According to DFT-HSE06, FeCoPd4Ni5 [Cm] (remark: doubtful: the cells may be in different spin or electronic states, so their differences needn't come from the stated change) has a magnetic moment per atom of 1.05 μB/atom.
At the DFT-r2SCAN level, the (100) surface of NbZnGa [P4/nmm] (7.3 Å film) shows a mean NN distance of 2.568 angstrom, a slab thickness d between the centres of the outermost atoms of 6.208 angstrom and a minimum nearest-neighbour distance of 2.494 angstrom.
According to DFT-PBEsol, a slab model of the (001) surface of NiCu (~12 Å thick, outermost Cu replaced by Ru) has a magnetic moment per atom of 0.48 μB/atom.
At the rev-vdW-DF2 level, In substituting for Mg in MgO2 [Pa-3] (25% In) shows a net μ_spin per cell of 1 μ_B and a maximum local spin moment of 0.412 μ_B.
According to mBEEF, a germanium-for-gallium substitution in LaAuGa2 [R-3m, #166] (sublattice concentration 1/16) has a density of states N(E) averaged over approximately EF ± 0.4 eV of 0.431 states/eV per atom.
At the HSE12s level, the (010) surface of ZrTiNbN3 [C2/c] (4.7 Å film) shows a calculated band-gap energy of 0.00 eV.
According to DFT-PBEsol, MgRuAs [P-62m, #189] has a calculated band-gap energy of 0.00 eV.
According to PET-MAD-S 1.6 (machine-learned potential), Cd substituting for Zn (site 3 of 5) in Ca2Zn7In [C222] (1 in 21) has a ΔE_sub of -0.01 eV.
According to r2SCAN-L, Zr2PdGa [P4/mmm] (remark: doubtful: it includes the strain energy of another functional's geometry) has an E_form of -0.55 eV atom⁻¹.
At the DFT-HSE06 level, a cadmium-for-gallium substitution (site 1 of 2) in GaAl2N2As [P1, #1] (sublattice concentration 1/8) (remark: doubtful: the cell isn't fully relaxed) shows a density of states N(E) averaged over approximately EF ± 0.4 eV of 0.043 states/eV per atom.
At the Stillinger-Weber (force field) level, Zn6Te5Se [I222, #23] (remark: doubtful: it relaxed to a cell whose proportions differ from the given one's by over 8%) shows a cell volume per atom of 26.2 A^3/atom.
At the BEEF-vdW level, Ti5Te [Cmmm, #65] shows a density of states N(E) averaged over approximately EF ± 0.4 eV of 1.324 states/eV per atom.
At the DFT-HSE06 level, a gallium-for-magnesium substitution (site 1 of 2) in MgCdTe2 [R3m, #160] (sublattice concentration 1/8) (remark: doubtful) shows a calculated largest gap near EF of 0.920 eV, a net μ_spin per cell of 0.500 μ_B and a maximum local spin moment of 0.130 μ_B.
At the optB88-vdW level, a Cd2SPo(110) slab [I-42d, #122] (6.7 Å thick film) shows an electron affinity (EA) of 3.92 eV.
At the r2SCAN+rVV10 level, a Pb4S2SeTe(10-10) slab [R-3m, #166] (3.7 Å thick film) shows a surface energy per unit area of 0.56 J m⁻².
At the DFT-HSE06 level, Zn3BiI3 [Pm, #6] shows a calculated band-gap energy of 1.12 eV.